Computed values

- wurtzite GaN with Zn on 16.7% of the cation sites and Zr on 16.7% of the cation sites, (0001) film at 0% biaxial strain, one quasi-random Ga32Zn8Zr8N48 cell: r2SCAN+rVV10 (remark: this method missed its lab check) optical permittivity perpendicular to c 6.11, optical permittivity along c 6.26
- wurtzite-structure AlN containing 4.17 at.% lithium and 4.17 at.% vanadium relative to total cations, unstressed, disorder represented by a single Al₄₄Li₂V₂N₄₈ quasirandom cell: HSE (remark: the same calculation in r2SCAN+rVV10 missed its lab check) optical permittivity perpendicular to c 4.38, optical permittivity along c 4.61
- wurtzite-structure AlN containing 8.33 at.% calcium and 4.17 at.% tantalum relative to total cations, unstressed, disorder represented by a single Al₄₂Ca₄Ta₂N₄₈ quasirandom cell: GGA-PBEsol (remark: the same calculation in r2SCAN+rVV10 missed its lab check) optical permittivity perpendicular to c 4.89, optical permittivity along c 5.14
- hexagonal wurtzite AlN with 8.33% anion-site P doping, no external stress, supercell composition Al₄₈P₄N₄₄: r2SCAN+rVV10 (remark: this method missed its lab check) optical permittivity perpendicular to c 4.60, optical permittivity along c 4.91
- indium-doped wurtzite AlN (25% of cation sites), unstressed, disorder represented by a single Al₃₆In₁₂N₄₈ quasirandom cell: r2SCAN+rVV10 (remark: this method missed its lab check) optical permittivity perpendicular to c 4.79, optical permittivity along c 5.01
- wurtzite GaN with Lu on 16.7% of the cation sites, (0001) film at +2% biaxial strain, one quasi-random Ga40Lu8N48 cell: r2SCAN+rVV10 (remark: this method missed its lab check) optical permittivity perpendicular to c 5.78, optical permittivity along c 5.83
- yttrium-doped wurtzite Al₀.₆₇Sc₀.₃₃N (16.7% of cation sites), (0001) film, in-plane biaxial strain +3%, a single quasi-random Al₂₄Sc₁₆Y₈N₄₈ configuration: GGA-PBEsol (remark: the same calculation in r2SCAN+rVV10 missed its lab check) optical permittivity perpendicular to c 6.02, optical permittivity along c 6.57
- wurtzite GaN doped with 41.7% Sc on the cation sites, with the dopants aligned in continuous columns along the c axis, no external stress, supercell composition Ga₂₈Sc₂₀N₄₈: r²SCAN (remark: the same calculation in r2SCAN+rVV10 missed its lab check) optical permittivity perpendicular to c 5.81, optical permittivity along c 5.91
- wurtzite-structure ZnO containing 4.17 at.% sodium and 4.17 at.% boron relative to total cations, unstressed, disorder represented by a single Zn₄₄Na₂B₂O₄₈ quasirandom cell: r2SCAN+rVV10 (remark: this method missed its lab check) optical permittivity perpendicular to c 4.23, optical permittivity along c 4.29
- wurtzite Ga0.75Sc0.25N with Gd on 8.33% of the cation sites, stress-free, one quasi-random Ga32Sc12Gd4N48 cell: DFT-LDA (remark: the same calculation in r2SCAN+rVV10 missed its lab check) optical permittivity perpendicular to c 6.33, optical permittivity along c 6.47
- wurtzite Al0.83Sc0.17N with La on 2.08% of the cation sites, stress-free, one quasi-random Al39Sc8LaN48 cell: DFT-LDA (remark: the same calculation in r2SCAN+rVV10 missed its lab check) optical permittivity perpendicular to c 5.09, optical permittivity along c 5.28
- wurtzite AlN with Sc on 37.5% of the cation sites, stress-free, one quasi-random Al30Sc18N48 cell: HSE (remark: the same calculation in r2SCAN+rVV10 missed its lab check) optical permittivity perpendicular to c 4.80, optical permittivity along c 5.03
- wurtzite-structure Al₀.₇₅Sc₀.₂₅N with 6.25% cation-site occupancy by zirconium and 2.08% charge-compensating metal-site vacancies, (0001) film, in-plane biaxial strain -2%, a single quasi-random Al₃₂Sc₁₂Zr₃N₄₈ configuration: GGA-PBEsol (remark: the same calculation in r2SCAN+rVV10 missed its lab check) optical permittivity perpendicular to c 5.47, optical permittivity along c 5.80
- wurtzite-structure AlN containing 12.5 at.% zinc and 12.5 at.% hafnium relative to total cations, unstressed, disorder represented by a single Al₃₆Zn₆Hf₆N₄₈ quasirandom cell: r2SCAN+rVV10 (remark: this method missed its lab check) optical permittivity perpendicular to c 4.83, optical permittivity along c 5.10
- wurtzite Al0.67Sc0.33N with Zn on 2.08% of the cation sites and O on 2.08% of the anion sites, stress-free, one quasi-random Al31Sc16ZnN47O cell: r2SCAN+rVV10 (remark: this method missed its lab check) optical permittivity perpendicular to c 4.97, optical permittivity along c 5.26
- wurtzite AlN with Zn on 8.33% of the cation sites and Si on 8.33% of the cation sites, (0001) film at -1% biaxial strain, one quasi-random Al40Zn4Si4N48 cell: r2SCAN+rVV10 (remark: this method missed its lab check) optical permittivity perpendicular to c 4.30, optical permittivity along c 4.54
- wurtzite AlN with Ca on 8.33% of the cation sites and Sn on 8.33% of the cation sites, stress-free, one quasi-random Al40Ca4Sn4N48 cell: HSE (remark: the same calculation in r2SCAN+rVV10 missed its lab check) optical permittivity perpendicular to c 4.42, optical permittivity along c 4.60
- wurtzite-structure AlN containing 25 at.% magnesium and 25 at.% silicon relative to total cations, unstressed, disorder represented by a single Al₂₄Mg₁₂Si₁₂N₄₈ quasirandom cell: DFT-LDA (remark: the same calculation in r2SCAN+rVV10 missed its lab check) optical permittivity perpendicular to c 4.53, optical permittivity along c 4.73
- wurtzite-structure GaN containing 12.5 at.% lithium and 12.5 at.% tantalum relative to total cations, unstressed, disorder represented by a single Ga₃₆Li₆Ta₆N₄₈ quasirandom cell: GGA-PBEsol (remark: the same calculation in r2SCAN+rVV10 missed its lab check; the gap is narrow, which makes responses unsure) optical permittivity perpendicular to c 6.65, optical permittivity along c 7.18
- wurtzite-structure Al₀.₇₅Sc₀.₂₅N with 6.25% cation-site occupancy by silicon and 2.08% charge-compensating metal-site vacancies, (0001) film, in-plane biaxial strain -3%, a single quasi-random Al₃₂Sc₁₂Si₃N₄₈ configuration: r2SCAN+rVV10 (remark: this method missed its lab check) optical permittivity perpendicular to c 4.78, optical permittivity along c 5.02
- wurtzite-structure AlN containing 25 at.% magnesium and 25 at.% germanium relative to total cations, unstressed, disorder represented by a single Al₂₄Mg₁₂Ge₁₂N₄₈ quasirandom cell: DFT-LDA (remark: the same calculation in r2SCAN+rVV10 missed its lab check) optical permittivity perpendicular to c 4.87, optical permittivity along c 5.07
- wurtzite ZnO with Li on 8.33% of the cation sites and compensating vacancies on 4.17% of the O sites, stress-free, one quasi-random Zn44Li4O46 cell: r2SCAN+rVV10 (remark: this method missed its lab check) optical permittivity perpendicular to c 4.20, optical permittivity along c 4.37
- wurtzite GaN with Ca on 16.7% of the cation sites and Ge on 16.7% of the cation sites, stress-free, one quasi-random Ga32Ca8Ge8N48 cell: r2SCAN+rVV10 (remark: this method missed its lab check) optical permittivity perpendicular to c 5.63, optical permittivity along c 5.73
- wurtzite GaN with Zn on 8.33% of the cation sites and Ge on 8.33% of the cation sites, stress-free, one quasi-random Ga40Zn4Ge4N48 cell: r2SCAN+rVV10 (remark: this method missed its lab check) optical permittivity perpendicular to c 5.51, optical permittivity along c 5.70